We ran optB86b-vdW on r2SCAN geometries on Cd in solid solution in Ta4N5 (tantalum nitride) (I4/m) (Δμ_i ≤ 0 and vacancy E_f ≥ 0 as the only bounds on the rich limits, no limits from other compounds) (remark: not checked against measurements; this route is in doubt) and found that its Q_int (equilibrium, Ta-rich, from the most stable site) is 5.11 eV and its Q_int (equilibrium, N-rich, from the most stable site) is 5.99 eV.
We ran r2SCAN on Pd in solid solution in NbN (niobium nitride) (P-6m2) (Δμ_i ≤ 0 and vacancy E_f ≥ 0 as the only bounds on the rich limits, no limits from other compounds) (remark: not checked against measurements) and found that its Q_int (equilibrium, Nb-rich, from the most stable site) is 9.22 eV and its Q_int (equilibrium, N-rich, from the most stable site) is 11.87 eV.